We ran PBE0-D3(BJ) on r2SCAN+rVV10 geometries on the reaction Ge-Ge + CH3OH → Ge-OCH3 + H-Ge of one molecule with one Ge-Ge bond in amorphous-phase GeSe (at the bond giving the lowest saddle point located) (remark: barely checked against measurements; a learned potential made the glass; probably about 0.2 eV too low, to judge by coupled cluster on molecules; a higher saddle may lie on the way) and found that its ΔE‡ relative to the molecule's lowest minimum beside the bond is 0.58 eV.